First-principles data

DFT (PBEsol) run on Co3Pd in Imm2, no. 44, (010) biaxial strain, ε = -1.2% finished: volume = 11.4 Å³/atom